DFT results

crystal; method; remark; ΔHr at 298 K [eV]
reaction Mo((CH3)3CN)2Cl2(g) → Mo(s) + 2 CH3C(CH2)CH3(g) + Cl2(g) + H2(g) + N2(g); ωB97M-V with measured sublimation enthalpies; this method missed its lab check; 2.74